Simulation summary

Compound  Theory  Remark  Reaction enthalpy at 298 K [kJ/mol]
the gas-phase protolysis Ti(N(CH3)2)4 + (CH3)3CNH2 → Ti((CH3)3CNH)(N(CH3)2)3 + HN(CH3)2  r2SCAN-D4//ωB97X-D3(BJ)  the same calculation in ωB97M-V missed its lab check on transition metals' reaction enthalpies  6.0